According to PBEsol, Ta2IrAl3 [P63/mmc] has a density of states within about 0.4 eV of the Fermi energy of 0.512 states/eV per atom, a polycrystalline shear modulus in the Voigt-Reuss-Hill approximation of 113.8 GPa, an E_VRH of 286.7 GPa, a c11 of 335.5 GPa, a c12 of 112.7 GPa and a c13 of 134.0 GPa.
According to r2SCAN, K4InI4Br [Cm] has a direction-averaged optical dielectric constant of 3.264 and a static refractive index n(0) averaged over directions of 1.806.
At the r2SCAN level, CaSc2Pt3 [P4/mmm] (remark: doubtful) shows an e-ph resistivity at 300 K (I ∥ ab) of 9.104 uOhm cm, a 300 K lattice-scattering resistivity along c of 9.450 uOhm cm, an e-ph coupling constant of 0.296 and an electronic mean free path at T = 300 K of 11.52 nm.
According to PBEsol, CaFeO2 [P4/mmm] (remark: without LO-TO splitting) has a highest-frequency Γ mode without LO–TO splitting of 612 cm^-1.